At the LAK + Boltzmann transport with a constant relaxation time level, In2Au2Sr (Pnma) (r2SCAN structure, axes b < a < c) (remark: the same calculation in r2SCAN missed its lab check on Hall coefficients for a constant mean free path) shows an ordinary R_H at 295 K (H ∥ a, low-field limit, negative if electron-like) of 1.61 ×10⁻¹⁰ m³/C, an initial slope dρ_H/dB of the ordinary Hall resistivity for B ∥ b at 295 K (negative if electron-like) of -0.957 ×10⁻¹⁰ m³/C, a normal Hall coefficient at 295 K in a weak magnetic field parallel to c (negative for n-type conduction) of 3.58 ×10⁻¹⁰ m³/C and a directionally averaged low-field Hall coefficient R_0 at T = 295 K of 1.41 ×10⁻¹⁰ m³/C. According to LAK on r2SCAN geometries, an O atom (bonded to 2 Ga and 2 Zn; 2.81 Å from the defect) at an O vacancy (charge +2; the missing O was bonded to 1 In and 2 Ga; nearest metals Ga at 2.6 Å, In at 2.7 Å, Ga at 2.8 Å, Zn at 3.3 Å and Ga at 3.3 Å) in amorphous indium gallium zinc oxide with an atomic ratio of In:Ga:Zn = 2:1:2 (remark: such values missed their lab check; a learned potential made the glass) has a C_Q(¹⁷O) of -2.39 MHz. At the r2SCAN on PBEsol geometries level, randomly placed interstitial O atoms in RuSi (Pm-3m) (6.1 per 100 lattice sites) shows an estimated relative weight of Si states in the Fermi-level PDOS of 13 %, an estimated relative weight of Ru states in the Fermi-level PDOS of 85 % and an estimated relative weight of O states in the Fermi-level PDOS of 3 %. According to r2SCAN+rVV10, the etch step (*O)3SiF + NH3(g) → (*O)2SiF(NH2) + *OH (NH3 breaking the Si-O back bond) on hydroxylated α-cristobalite SiO2(101) (4.9 OH/nm², single silanols) (1.63 nm² cell) has a length of the newly formed Si–N bond in the product of 1.70 Å and a length of the newly formed O–H bond in the product of 0.99 Å. According to scalar-relativistic Hartree-Fock, the isolated neutral B–Lu diatomic system (lowest electronic state found, relative to the separate atoms) (remark: not checked against measurements) has an interatomic potential at 0.45 Å of 763.5 eV, an interatomic potential at 0.5 Å of 555.5 eV, an interatomic potential at 0.6 Å of 313.3 eV, an interatomic potential at 0.7 Å of 186.2 eV, an interatomic potential at 0.8 Å of 112.3 eV and an interatomic potential at 0.9 Å of 68.11 eV. According to optB88-vdW//rev-vdW-DF2, the reaction 6 Al3Ti(s) + Al(C2H5)3(g) → 6 TiC(s) + 19 Al(s) + 15/2 H2(g) (remark: this method missed its lab check, putting depositions too far uphill) has a reaction energy without zero-point or thermal corrections of 0.03 eV, a Gibbs reaction energy at 200 °C, all gases at 1 bar each of -5.20 eV, a Gibbs reaction energy at 300 °C, all gases at 1 bar each of -5.95 eV and a Gibbs reaction energy at 400 °C, all gases at 1 bar each of -6.71 eV. At the PBEsol on HSE06 geometries level, Co_{Zn} in zincite (zinc oxide) (charge +1, spin 2, about Cs symmetry, nucleus: O with 4 Zn at 1.95 to 1.98 Å, 4.96 Å from the atom with the most spin, mean of 3 alike) (remark: not a gapped ground state in this method) shows a ¹⁷O A_iso of -0.49 MHz, a ¹⁷O anisotropic HFCC A_aniso (A∥ = A_iso + 2A_aniso) of -0.35 MHz, a ¹⁷O quadrupole coupling constant of -0.39 MHz and a local spin population from Voronoi analysis of 0.007 electrons. At the r2SCAN meta-GGA level, the F_{i}–H_{i} center in IGZO (P2/m) (Ga and Zn ordered in rows, charge 0, C1 symmetry, local vibrational mode: the 6th highest of 6) shows a fraction of the mode's kinetic energy on one O atom 0.97 Å from the defect H atom of 0.66, a fraction of the mode's kinetic energy on one O atom 2.31 Å from the defect F atom of 0.09, a fractional contribution of the defect's fluorine atom to the kinetic energy of the mode of 0.07, a mode KE fraction on one nearby Ga of 0.06 and a fractional contribution of the defect's hydrogen atom to the kinetic energy of the mode of 0.04. According to DFT (PBEsol), Gd-doped polar orthorhombic ZrO2 (Pca2₁) with Gd on 6.25% of cation sites and charge-compensating vacancies on 1.56% of O sites ((001) film at +2% biaxial strain, one quasi-random Zr30Gd2O63 cell, single domain, axis 1 the long one and 3 along the polarization as counted from fluorite) (remark: not checked against measurements) has an elastic constant C44 of 69 GPa, an elastic constant C55 of 59 GPa and an elastic constant C66 of 87 GPa. According to harmonic transition-state theory on RPBE//rev-vdW-DF2, the reaction Al(CH3CH(CH2)CH3)3* + TiBr4* → Al(CH3CH(CH2)CH3)3Br* + TiBr3* on Al-terminated Al3Ti(110) (remark: the program warned about an electronic state) has a 200 °C forward rate constant per site at unit coverages, log10(k/s⁻¹) of 12.9, a 300 °C forward rate constant per site at unit coverages, log10(k/s⁻¹) of 13.0, a 400 °C forward rate constant per site at unit coverages, log10(k/s⁻¹) of 13.1 and a log10 of the reverse rate constant in s⁻¹ at 300 °C, per site at unit coverages of 9.7. At the DD-RSH-CAM level, Ga_{Zr} in zircon-type ZrSiO4 (remark: this method missed its lab check) shows an ε(-/+) − E_v of 2.00 eV and an E_c − ε(-/+) of 5.97 eV. According to LAK + Boltzmann transport with a constant relaxation time, AuCa3 (Pnma) (r2SCAN structure, axes c < a < b) (remark: the same calculation in r2SCAN missed its lab check on Hall coefficients for a constant mean free path; a component's sign depends on the scattering that is assumed) has an ordinary R_H at 295 K (H ∥ a, low-field limit, negative if electron-like) of 3.35 ×10⁻¹⁰ m³/C, an initial slope dρ_H/dB of the ordinary Hall resistivity for B ∥ b at 295 K (negative if electron-like) of 5.56 ×10⁻¹⁰ m³/C, a normal Hall coefficient at 295 K in a weak magnetic field parallel to c (negative for n-type conduction) of 3.52 ×10⁻¹⁰ m³/C and a directionally averaged low-field Hall coefficient R_0 at T = 295 K of 4.14 ×10⁻¹⁰ m³/C. At the ωB97X-D3(BJ) level, gaseous LuH3 (name: lutetium trihydride) shows a mode 1 harmonic frequency (6 modes sorted low to high) of 149 cm⁻¹, a mode 2 harmonic frequency (6 modes sorted low to high) of 567 cm⁻¹, a mode 3 harmonic frequency (6 modes sorted low to high) of 567 cm⁻¹, a mode 4 harmonic frequency (6 modes sorted low to high) of 1507 cm⁻¹, a mode 5 harmonic frequency (6 modes sorted low to high) of 1508 cm⁻¹ and a mode 6 harmonic frequency (6 modes sorted low to high) of 1578 cm⁻¹. According to HISS, substitutional F at the O site in a-InGaZnO with In:Ga:Zn = 1:3:6 (at an O site originally bonded to Zn at 1.92 Å, Zn at 1.97 Å, Ga at 2.03 Å, In at 2.23 Å, Fermi level at the conduction band minimum, against ½F2 and ½O2) (remark: a learned potential made the glass; not checked against measurements; one site in one model; the ion has left its site, so it's more like an interstitial near a neutral vacancy) has a defect formation energy, q = -1 of 0.11 eV. According to PBE0-D3(BJ)/SMD//B3LYP-D4 with no outer waters, the aqueous conversion of [CoF3(H2O)2]⁻ (trigonal bipyramidal, quartet) to [CoF3(H2O)]⁻ (tetrahedral, quartet) (balanced by liquid water) (remark: not checked against measurements) has a standard Gibbs free energy change at 25 °C of -13.7 kJ mol⁻¹. At the CCSD(T)//ωB97X-D3(BJ) level, gaseous MoSF4 (name: tetrafluorosulfidomolybdenum) (remark: not checked against measurements) shows a vertical IE of 12.17 eV, an adiabatic ionisation energy to the rearranged cation of 11.24 eV, an E(neutral) − E(anion) with both at the neutral equilibrium geometry of 2.67 eV, an adiabatic EA of 3.19 eV and a VDE (anion) of 3.51 eV. At the PBEsol + Landauer transport level, F at the Σ13 (510)[001] symmetric tilt grain boundary in bcc Mo (interstitial, 3.95 solute atoms per nm²) (remark: the same calculation in r2SCAN missed its lab check on pure metals' clean boundaries; may not be converged) shows an added area-specific resistance vs. the undoped boundary of 0.618 fΩ m², a resistance–area product (RA) of 1.18 fΩ m², an average probability of electron reflection of 60.0 % and a ballistic Landauer conductance per unit area of 0.5088 ×10¹⁵ S/m². At the DFT (PBEsol) level, erbium-doped wurtzite AlN (25% of cation sites) (stress-free, one quasi-random Al36Er12N48 cell, uniform polarization reversal through the layered hexagonal structure) (remark: not checked against measurements) shows an activation barrier for ferroelectric switching of 182.8 meV per formula unit, an energy difference between the reversed and initial states at fixed dopant positions of 8.7 meV per formula unit and a spontaneous polarisation along c, taken as half the switched charge of 112.6 μC/cm². At the PBE0-D3(BJ)//ωB97X-D3(BJ) level, the gas-phase dissociative ionization e⁻ + Mn(MeCp)(CO) → Mn(MeCp)⁺ + CO + 2 e⁻ (remark: not checked against measurements) shows a thermochemical reaction threshold ΔE(0 K) of 7.42 eV. According to r2SCAN+rVV10, the reaction O-H* + Hf(OiPr)4 → O-Hf(OiPr)3* + iPrOH (Hf(OiPr)4 = tetraisopropoxohafnium) on Cu2O(100) with 5.6 bridging OH per nm² (a model of copper's native oxide) (1.43 nm² cell) (remark: not checked against measurements) has a final-state energy with products adsorbed, relative to reactants at infinite separation of -1.96 eV, a reaction energy to the fully separated products, referenced to the separated reactants of -1.16 eV and an energy required to desorb the gaseous product of 0.80 eV. At the r2SCAN-D4//rev-vdW-DF2 level, solid In(C7H14NOS)3 (C7H14NOS has SMILES CC(C)N(C(=O)[S-])C(C)C) (molecular crystal, space group P-1, 2 formula units per primitive cell) (remark: the same calculation in rev-vdW-DF2 missed its lab check on differences between like compounds) shows an electronic energy change on sublimation (no vibrational terms) of 167.3 kJ mol⁻¹, a ΔH_subl at T = 298 K of 163.9 kJ mol⁻¹ and a D4 vdW part of the vibrationless sublimation energy of 111.1 kJ mol⁻¹. At the r2SCAN+rVV10 with HSE06 band edges + a hydrogenic model with r2SCAN's band mass level, Cl_{O} in α-tin monoxide (P4/nmm) (remark: an unsure finite-size correction; this method missed its lab check) shows an ε(0/+) − E_v of 0.26 eV and an E_c − ε(0/+) of 0.01 eV. At the r2SCAN+rVV10 level, the reaction O-H* + RuCpEt(CO)2 → O-RuEt(CO)2* + CpH (RuCpEt(CO)2 = dicarbonyl(cyclopentadienyl)(ethyl)ruthenium) on amorphous Al2O3 with 7.2 OH per nm² (1.11 nm² cell) (remark: this method missed its lab check on barriers; a higher saddle may lie on the way; includes a surface proton's move; one patch of a glass that a learned potential made; the slab has a lower form) shows an activation barrier from the adsorbed state of 1.28 eV. According to r2SCAN+rVV10, (Ca, Zr)-codoped w-AlN with Ca on 16.7% and Zr on 16.7% of cation sites ((0001) film at -2% biaxial strain, one quasi-random Al32Ca8Zr8N48 cell, single domain) has a frozen-ion piezoelectric constant e33 of -0.64 C/m², an e33^int of 2.00 C/m² and an elastic stiffness coefficient C33, clamped-ion contribution of 391 GPa. According to RPBE//r2SCAN+rVV10, O adsorbed on clean Ru(0001), coverage 1.3 nm⁻² (0.76 nm² cell) (remark: r2SCAN+rVV10 missed its lab check on level shifts) has an electronic work function of 4.87 eV and a work function change upon surface modification of 0.07 eV. According to HSE06 on r2SCAN+rVV10 geometries, monoclinic (P21/c) Hf0.5Zr0.5O2 with Ce on 6.25% of the cation sites (clamped to the polar phase's (001) plane at +1% biaxial strain, in its own lowest orientation, one quasi-random Hf15Zr15Ce2O64 cell) (remark: not checked against measurements) has a ΔE vs. polar Pca21 film of -45.7 meV per formula unit. At the r2SCAN meta-GGA level, the Shockley partial of 30° character in indium arsenide (F-43m) (Burgers vector 1/6⟨112⟩, line along ⟨110⟩, glide plane (111), core structure: glide set, with its core atoms paired along the line, dipole array with cores 21 Å apart) (remark: not checked against measurements; the cell has little or no gap, so it may not be converged) shows a shortest In-As bond length at the In core of 2.60 Å, a d_max(In–As) at the In core of 2.74 Å and an In-In bond length at the In core of 2.81 Å. According to ωB97M-V//ωB97X-D3(BJ), the gas-phase ion-pair formation e⁻ + Sb(OMe) → Sb⁻ + OCH3⁺ (rearranged) + e⁻ (remark: not checked against measurements) has a thermochemical reaction threshold ΔE(0 K) of 8.57 eV. According to rev-vdW-DF2, the reaction W((CH3)3CN)(N(CH3)2)2* → W(N(CH3)2)2* + (CH3)3CN* on Si-terminated tetragonal WSi2(112) (remark: this method puts whole depositions too far uphill) has a reaction energy at infinite separation of the adsorbed species of -0.32 eV. At the RPBE level, Bi at the coincidence interface of Cu(111) with Ru(0001) (one solute atom per 0.72 nm², matched at 13:12 surface cells, rotated by 16.1°, Ru strained by -2.7% and -2.7%) (remark: not checked against measurements; an idealized interface, with no sites tried inside the Ru) shows a minimum segregation energy over all sites, relative to a substitutional site in bulk Cu (negative if bound) of -0.48 eV. According to TASK, interstitial H near the interface of Al2O3 on GaN(0001) (5.1 Å into the GaN from interface 2, the N face, (000-1), of GaN against Al2O3, bonded to 1 N at charge +1, bonded to 3 Ga at charge -1) (remark: one site in one model; the same calculation in HSE06 missed its lab check) has an E(+1/-1) − E_V, with E_V of GaN of 2.46 eV. According to CCSD(T)//ωB97X-D3(BJ), gaseous MoI3 (name: molybdenum triiodide) (remark: not checked against measurements) has a vertical IE of 8.09 eV, an adiabatic IP of 8.15 eV and an adiabatic EA of 2.97 eV.